We ran GGA-PBEsol on a neutral Li interstitial in MgO₈Zn₇ [I-42m, no. 121] (32-atom supercell, referenced to the pure elements) and found that its formation energy is -0.39 eV.
When InSnZr [Cmcm, no. 63] is calculated with r²SCAN, the density of states within about 0.2 eV of the Fermi level is 0.480 states/eV per atom.
We ran PBEsol+DMFT on Co₂LaNSi [Cmcm, no. 63] and found that its largest lasting moment of a d shell in the paramagnet is 0.408 μB, its largest instantaneous moment of a d shell is 1.516 μB and its mass enhancement of the quasiparticles is 1.620.
When a neutral O vacancy (site 2 of 4) in CdO₇Zn₆ [Imm2, no. 44] (supercell of 28 atoms) is calculated with HSE, the mean outward shift of the defect site's first shell of neighbours is -0.135 Å and the largest shift of a host atom is 0.202 Å.
When a Mo-on-Nb substitution (site 3 of 7) in Al₄C₄Nb₇Ti [P3m1, no. 156] (doped with 14.3% molybdenum) is calculated with r²SCAN+D3(BJ)-ATM+SOC, the density of states within about 0.4 eV of the Fermi level is 0.369 states/eV per atom.
When Ca10PbSb5 [C2/m] (close pair) is calculated with r²SCAN, the interaction energy of the pair (negative for attraction) is -0.102 eV.
When PbZrO₃ (lead zirconate) [P2₁/c, no. 14] is calculated with r²SCAN, the computed band gap is 3.40 eV.
When a Bi-on-Sn substitution in C₃GeSi₃Sn [Pm, no. 6] (1 out of 4) is calculated with PBEsol+D3(BJ), the density of states within about 0.4 eV of the Fermi level is 0.093 states/eV per atom.
When a S-on-O substitution in OZr₃ [R-3c, no. 167] (1 out of 8) is calculated with GGA-PBEsol, the density of states within about 0.4 eV of the Fermi level is 0.645 states/eV per atom.
We ran PET-MAD-S 1.6 (machine-learned potential) on Cu₄Y₃Zn₂(110) [C2/m, no. 12] (thickness t = 11.6 Å) and found that its surface energy is 1.31 J/m2.
When a (101) film of TaCu5 (about 10 Å thick ({301} on the underlying tetragonal axes)) is calculated with rev-vdW-DF2, the density of states within about 0.2 eV of the Fermi level is 0.453 states/eV per atom.
We ran rSCAN on Au₃Sc(001) [Pmmn, no. 59] (thickness t = 14.9 Å) (remark: doubtful: it includes the strain energy of another functional's geometry) and found that its surface energy is 1.10 J/m2.
We ran HSE on AsHfPZr [P-3m1, no. 164] and found that its density of states within about 0.4 eV of the Fermi level is 0.212 states/eV per atom.
When Pt₂Si₂Zn [C2/m, no. 12] is calculated with MACE-MPA-0 (machine-learned potential), the bulk modulus is 149 GPa.
When a (10-10)-oriented slab of CrI₆LiRb₂ (thickness ≈ 14 Å, indices referred to the ordered cell, Br substituted for the outermost I) is calculated with HSE, the net magnetic moment is 0.30 μB/atom.
We ran HSE on the (110) surface of Fr3FeF6 [Fm-3m] (6.8 Å film) and found that its surface energy is 0.16 J/m2.
We ran r²SCAN+rVV10 on Ni substituting for Si (4-fold site) in Pt2Si3 [P63/mmc] (1 in 18) and found that its substitution energy is 0.41 eV.
When a neutral O vacancy (next to 1 As and 1 Fe) in As₂CuFe₂H₂O₁₀ [P-1, no. 2] (supercell of 34 atoms) is calculated with GGA-PBEsol (remark: not the ground state; doubtful), the net spin moment of the cell is 18 μB and the largest spin moment on one atom is 3.816 μB.
We ran PET-OMat-S (machine-learned potential) on CrMnO₈Sb₂(010) [Cmmm, no. 65] (thickness t = 9.9 Å) (remark: not the ground state) and found that its surface energy is 0.50 J/m2.
When the (10-10) surface of ScNiAl [P-62m] (17.7 Å film) is calculated with HSE, the density of states within about 0.2 eV of the Fermi level is 0.563 states/eV per atom.
When the (100) surface of GaTaO4 [Pna21] (8.4 Å film) is calculated with HSE12, the computed smallest direct gap is 4.667 eV.
When the (11-20) surface of GaAl2B2As5 [R3m] (5.6 Å film) is calculated with rev-vdW-DF2, the work function is 5.02 eV.
We ran r²SCAN+SOC on AuCuHfIn(110) [F-43m, no. 216] (thickness t = 4.6 Å) and found that its work function is 4.23 eV.
When AsNiO₄(110) [I4₁md, no. 109] (thickness t = 13.2 Å) is calculated with r²SCAN, the mean distance to the nearest neighbour is 1.802 Å, the distance between the film's outermost nuclei is 12.92 Å and the shortest distance between two atoms is 1.720 Å.